single Br atom + free-standing monolayer h-BN with a 6-atom, one-ring pore and 6 rim atoms each terminated by one H, as landed | r²SCAN+rVV10 | perpendicular distance to the sheet mid-plane: 2.58 Å | Bader charge q on the Br atom: -0.26 e | magnetic moment in the PAW sphere of Br: 0.49 Bohr magnetons | d_min(guest Br–sheet N): 2.66 Å | greatest distance by which a membrane atom is displaced: 0.30 Å | total spin moment Ms: 1 Bohr magnetons
one Na atom on free-standing pristine graphene, at 2% biaxial tension, where it lands | r²SCAN+rVV10 (remark: this method missed its lab check) | perpendicular distance from the mid-plane of the sheet: 2.19 Å